Q: What does DFT (r2SCAN) give for KHoBeF6 (P21/m)?
A: The maximum phonon wavenumber is 934 1/cm, the highest LO phonon frequency at Γ is 934 1/cm, the mean vibrational frequency is 311 1/cm, the first-moment Debye temperature is 596 K, the largest gap in the phonon spectrum is 149 1/cm and the zero-point energy is 57.8 meV atom⁻¹.

Task: estimate the r²SCAN+rVV10 result for Ba<sub>3</sub>Al<sub>2</sub>P<sub>4</sub> (Pnma, orthorhombic).
Answer: maximum phonon wavenumber 439 1/cm, highest LO phonon frequency at Γ 439 1/cm, mean vibrational frequency 196 1/cm, first-moment Debye temperature 375 K, largest gap in the phonon spectrum 14 1/cm and zero-point energy 36.4 meV atom⁻¹

Q: What does DFT (r2SCAN) give for La<sub>4</sub>O<sub>4</sub>SeS<sub>2</sub> (Amm2, orthorhombic)?
A: The maximum phonon wavenumber is 532 1/cm, the highest LO phonon frequency at Γ is 515 1/cm, the mean vibrational frequency is 230 1/cm, the first-moment Debye temperature is 442 K, the largest gap in the phonon spectrum is 9 1/cm and the zero-point energy is 42.8 meV atom⁻¹.

Q: What does r²SCAN+U give for LaNiO2 (P4/mmm) (remark: may be too low, without LO-TO splitting)?
A: The maximum phonon wavenumber is 607 1/cm.

Task: estimate the r²SCAN+U result for MgIn<sub>2</sub>VO<sub>6</sub> (P1, triclinic).
Answer: maximum phonon wavenumber 743 1/cm, highest LO phonon frequency at Γ 743 1/cm, mean vibrational frequency 359 1/cm, first-moment Debye temperature 689 K, largest gap in the phonon spectrum 31 1/cm and zero-point energy 66.8 meV atom⁻¹

Task: estimate the DFT (r2SCAN) result for low-temperature libethenite (Cu<sub>2</sub>(PO<sub>4</sub>)(OH)).
Answer: maximum phonon wavenumber 3623 1/cm, highest LO phonon frequency at Γ 3623 1/cm, mean vibrational frequency 578 1/cm, first-moment Debye temperature 1109 K, largest gap in the phonon spectrum 2489 1/cm and zero-point energy 107.5 meV atom⁻¹

Q: What does DFT (r2SCAN) give for Ca3MoN4 (Pmn21)?
A: The maximum phonon wavenumber is 871 1/cm, the highest LO phonon frequency at Γ is 861 1/cm, the mean vibrational frequency is 362 1/cm, the first-moment Debye temperature is 694 K, the largest gap in the phonon spectrum is 79 1/cm and the zero-point energy is 67.3 meV atom⁻¹.

Task: estimate the DFT (r2SCAN) result for BaNi<sub>2</sub>S<sub>4</sub> (P2<sub>1</sub>/m, monoclinic).
Answer: maximum phonon wavenumber 447 1/cm, highest LO phonon frequency at Γ 447 1/cm, mean vibrational frequency 227 1/cm, first-moment Debye temperature 435 K, largest gap in the phonon spectrum 35 1/cm and zero-point energy 42.2 meV atom⁻¹

Q: What does DFT (r2SCAN) give for Ca<sub>4</sub>ZnO<sub>5</sub> (I4, tetragonal)?
A: The maximum phonon wavenumber is 580 1/cm, the highest LO phonon frequency at Γ is 580 1/cm, the mean vibrational frequency is 287 1/cm, the first-moment Debye temperature is 550 K, the largest gap in the phonon spectrum is 0 1/cm and the zero-point energy is 53.3 meV atom⁻¹.

Q: What does DFT (r2SCAN) give for CaMgSnO<sub>4</sub> (Imma, orthorhombic)?
A: The maximum phonon wavenumber is 701 1/cm, the highest LO phonon frequency at Γ is 701 1/cm, the mean vibrational frequency is 353 1/cm, the first-moment Debye temperature is 677 K, the largest gap in the phonon spectrum is 0 1/cm and the zero-point energy is 65.6 meV atom⁻¹.

Q: What does r²SCAN+rVV10 give for SnGe2Te3 (Immm) (remark: has imaginary modes; may be too low, without LO-TO splitting)?
A: The maximum phonon wavenumber is 162 1/cm.

As measured, AgI (zinc-blende, F-43m) has a Debye temperature of 130 K (approximate rounded value, literature scatter up to 20%). As measured, AgI (β, wurtzite, P63mc) has a zone-centre LO phonon of 124 cm⁻¹ (single crystal, E1).
Task: estimate the r²SCAN+rVV10 result for tetragonal AgI (P4/nmm, tetragonal).
Answer: maximum phonon wavenumber 139 1/cm, highest LO phonon frequency at Γ 135 1/cm, mean vibrational frequency 72 1/cm, first-moment Debye temperature 139 K, largest gap in the phonon spectrum 0 1/cm and zero-point energy 13.4 meV atom⁻¹

In the lab, Ga2Te3 (zinc-blende, F-43m) shows a Debye temperature of 245 K (polycrystal, from elastic constants, sound velocities).
Q: What does r²SCAN+rVV10 give for Ga<sub>2</sub>Te<sub>3</sub> (Cc, monoclinic)?
A: The maximum phonon wavenumber is 243 1/cm, the highest LO phonon frequency at Γ is 242 1/cm, the mean vibrational frequency is 127 1/cm, the first-moment Debye temperature is 243 K, the largest gap in the phonon spectrum is 34 1/cm and the zero-point energy is 23.5 meV atom⁻¹.

Task: estimate the DFT (r2SCAN) result for BeZnGe<sub>2</sub>As<sub>4</sub> (I-42m, tetragonal) (remark: may be too low, without LO-TO splitting).
Answer: maximum phonon wavenumber 532 1/cm

Q: What does r²SCAN+rVV10 give for defect chalcopyrite CdAl<sub>2</sub>Se<sub>4</sub> (I-4, tetragonal)?
A: The maximum phonon wavenumber is 400 1/cm, the highest LO phonon frequency at Γ is 400 1/cm, the mean vibrational frequency is 189 1/cm, the first-moment Debye temperature is 363 K, the largest gap in the phonon spectrum is 98 1/cm and the zero-point energy is 35.2 meV atom⁻¹.

Q: What does r²SCAN+rVV10 give for BiInTe<sub>2</sub> (R3m, rhombohedral) (remark: may be too low, without LO-TO splitting)?
A: The maximum phonon wavenumber is 135 1/cm.

Task: estimate the r²SCAN+rVV10 result for InSn<sub>2</sub>Se<sub>4</sub> (I-42d, tetragonal).
Answer: maximum phonon wavenumber 205 1/cm, mean vibrational frequency 108 1/cm, first-moment Debye temperature 207 K, largest gap in the phonon spectrum 19 1/cm, zero-point energy 20.1 meV atom⁻¹ and mass-specific isochoric heat capacity at 298 K 0.254 J/g·K

Task: estimate the DFT (r2SCAN) result for CaCu<sub>4</sub>P<sub>2</sub> (P4<sub>2</sub>/mnm, tetragonal).
Answer: maximum phonon wavenumber 347 1/cm, mean vibrational frequency 187 1/cm, first-moment Debye temperature 359 K, largest gap in the phonon spectrum 28 1/cm, zero-point energy 34.8 meV atom⁻¹ and mass-specific isochoric heat capacity at 298 K 0.454 J/g·K

Task: estimate the DFT (r2SCAN) result for Li<sub>2</sub>(BH<sub>4</sub>)(NH<sub>2</sub>) (R-3, rhombohedral).
Answer: maximum phonon wavenumber 3492 1/cm, mean vibrational frequency 1016 1/cm, first-moment Debye temperature 1949 K, largest gap in the phonon spectrum 965 1/cm, zero-point energy 188.9 meV atom⁻¹ and mass-specific isochoric heat capacity at 298 K 2.70 J/g·K

Q: What does r²SCAN+U give for Cr(PO<sub>4</sub>)F (C2/c, monoclinic) (remark: may be too low, without LO-TO splitting)?
A: The maximum phonon wavenumber is 1088 1/cm.

Q: What does DFT (r2SCAN) give for SrCrTeO<sub>6</sub> (P-31c, trigonal)?
A: The maximum phonon wavenumber is 738 1/cm, the highest LO phonon frequency at Γ is 737 1/cm, the mean vibrational frequency is 385 1/cm, the first-moment Debye temperature is 738 K, the largest gap in the phonon spectrum is 21 1/cm and the zero-point energy is 71.5 meV atom⁻¹.

Q: What does DFT (r2SCAN) give for FePd<sub>5</sub> (P-62m, hexagonal)?
A: The maximum phonon wavenumber is 230 1/cm, the mean vibrational frequency is 145 1/cm, the first-moment Debye temperature is 278 K, the largest gap in the phonon spectrum is 0 1/cm, the zero-point energy is 26.9 meV atom⁻¹ and the mass-specific isochoric heat capacity at 298 K is 0.244 J/g·K.

Q: What does r²SCAN+rVV10 give for Tl<sub>2</sub>CO<sub>3</sub> (C2/m, monoclinic)?
A: The maximum phonon wavenumber is 1457 1/cm, the highest LO phonon frequency at Γ is 1457 1/cm, the mean vibrational frequency is 403 1/cm, the first-moment Debye temperature is 772 K, the largest gap in the phonon spectrum is 440 1/cm and the zero-point energy is 74.9 meV atom⁻¹.

Q: What does r²SCAN+U give for MgNiSnO<sub>4</sub> (Imma, orthorhombic)?
A: The maximum phonon wavenumber is 687 1/cm, the highest LO phonon frequency at Γ is 687 1/cm, the mean vibrational frequency is 372 1/cm, the first-moment Debye temperature is 714 K, the largest gap in the phonon spectrum is 0 1/cm and the zero-point energy is 69.2 meV atom⁻¹.